Simulation summary

Calculations on Pb6SSe3Te2 (space group C2/m, No. 12) with r²SCAN (remark: doubtful) yield an electron effective mass of 0.17 m0. With PET-OMat-S (machine-learned potential), we obtain for AgTaTe3 (space group Cmcm, No. 63) (remark: without LO-TO splitting) a highest Γ-point phonon frequency of 189 cm^-1. Calculations on Ta3Al2Si4 (space group C2, No. 5) with TM (remark: doubtful: it includes the strain energy of another functional's geometry) yield an E_f of -0.5 eV per atom. Calculations on RbMnSe2 (space group I-4m2, No. 119) with r²SCAN yield an E_f of -1.0 eV per atom. With DFT-LDA, we obtain for MgCu3B (space group Pm-3m, No. 221) (remark: without LO-TO splitting) a highest Γ-point phonon frequency of 669 cm^-1. With r2SCAN+D3(BJ), we obtain for TiSnS2Se2 (space group Pm) a lowest q = 0 optical phonon frequency ν_opt (minus sign if imaginary) of 53.17 cm^-1. Calculations on IrPtSn4 (space group P4/mmm, No. 123) ((001) biaxial strain, ε = +1.6%) with r²SCAN yield an ε_zz (z normal to the (001) plane) of -1.596 %. Calculations on HfSn2O6 (space group R-3, No. 148) (at 2 gigapascals) with rVV10 yield a lowest q = 0 optical phonon frequency ν_opt (minus sign if imaginary) of 34.70 cm^-1. With r²SCAN, we obtain for MoGeO2 (space group C2/m, No. 12) ((010) biaxial strain, ε = -3%) (remark: without LO-TO splitting) a highest Γ-point phonon frequency of 623 cm^-1. Calculations on Nb4WMo (space group P-3m1) with r²SCAN yield an e-ph resistivity at 300 K (I ∥ ab) of 11.20 micro-ohm cm, a 300 K lattice-scattering resistivity along c of 11.15 micro-ohm cm, a λ_ep of 0.623 and a 300 K electron mean free path of 6.174 nm. Calculations on HgPb2Cl4 (space group C2/m, No. 12) with HSE (remark: doubtful: it includes the strain energy of another functional's geometry) yield an E_f of -1.0 eV per atom. With DD-RSH-CAM, we obtain for RhAsSe (space group P2_13, No. 198) (at 5 gigapascals) a calculated lowest direct band-gap energy E_dir of 1.891 eV. Calculations on PtCuAl2 (space group I-4m2, No. 119) with r²SCAN yield a mean density of states in a window of roughly ±0.2 eV centred on E_F of 0.217 states/eV per atom, a ⟨v_F⟩ of 8.561 10⁵ m/s, a polarization-averaged intraband plasma energy of 6.118 eV, an intraband plasma frequency ω_p (E ∥ ab) of 6.739 eV, a Drude ħω_p (c-axis component) of 4.633 eV and an orientationally averaged ρλ figure of merit of 14.43 10⁻¹⁶ Ω m². Calculations on V7Cr (space group I4/mmm) with HSE yield a mean density of states in a window of roughly ±0.2 eV centred on E_F of 1.177 states/eV per atom. Calculations on α-Bi2SeO5 (space group Aem2) (+1.5% biaxial strain in the (001) plane) with HSE06+D3(BJ) yield a calculated lowest direct band-gap energy E_dir of 4.239 eV. With rVV10, we obtain for W4S3Se5 (space group P3m1) (remark: without LO-TO splitting) a highest Γ-point phonon frequency of 395 cm^-1. Calculations on In3SbAs2 (space group I-4m2, No. 119) with mBJ yield a calculated energy band gap of 0.3 eV. With GGA-PBEsol, we obtain for Ag3InSb2 (space group I4/mmm, No. 139) (remark: doubtful) a mean density of states in a window of roughly ±0.2 eV centred on E_F of 0.371 states/eV per atom. With rVV10, we obtain for BiSbTe3 (space group Cm, No. 8) (remark: doubtful: the gap is so narrow that the bands may be crossed or inverted) a calculated energy band gap of 0.1 eV. Calculations on CaMn2P2 (space group P-3m1, No. 164) (-1.5% strain applied along the [0001] axis) with TPSS (remark: doubtful) yield a volume of 17 Å³/atom. With r²SCAN, we obtain for Cd3Mg2S4Se (space group R3m) (remark: without LO-TO splitting) a highest Γ-point phonon frequency of 374 cm^-1. Calculations on GeIrF6 (space group R-3, No. 148) with HSE (remark: doubtful: it relaxed to a cell whose proportions differ from the given one's by over 8%) yield a calculated energy band gap of 0.0 eV. Calculations on ScZrTaO6 (space group P4_2nm, No. 102) with GGA-PBEsol yield a θ_D^el of 566.4 K. With PET-MAD-S 1.6 (machine-learned potential), we obtain for RaBaSe2 (space group R-3m, No. 166) an E_f of -2.3 eV per atom. Calculations on SrMg2N2 (space group P-3m1, No. 164) ((0001)-plane biaxial strain: +2%, cell clamped out of plane) with r²SCAN yield an E_strained − E_unstrained of 8.494 meV/atom and an avg. in-plane stress (+ = tension) of 4.655 GPa. Calculations on ScNbMoGa (space group P4mm, No. 99) ((110) biaxial strain, ε = +0.5%) with r²SCAN yield an ε_zz (z normal to the (110) plane) of -0.437 %. With revTPSS, we obtain for CuSnAs2 (space group I-42d, No. 122) a mean density of states in a window of roughly ±0.2 eV centred on E_F of 0.504 states/eV per atom. With AM05, we obtain for Mn2FeIn (space group F-43m, No. 216) (remark: not the ground state) a mean density of states in a window of roughly ±0.2 eV centred on E_F of 0.987 states/eV per atom, a ⟨v_F⟩ of 1.493 10⁵ m/s, an electron spin polarization in an energy window around E_F of 31.74 % and a largest atomic spin magnetic moment of 2.903 μ_B. Calculations on V2WO8 (space group Cm, No. 8) with GGA-PBEsol yield an E_f of -2.3 eV per atom. With MS0, we obtain for InAl5P4As2 (space group P3m1) a calculated energy band gap of 1.0 eV. Calculations on Zr3S2Se4 (space group P3m1, No. 156) with DFT-LDA yield an E_f of -1.5 eV per atom. With BLYP, we obtain for Ru2CoAl4 (space group R-3m, No. 166) a mean density of states in a window of roughly ±0.2 eV centred on E_F of 0.498 states/eV per atom.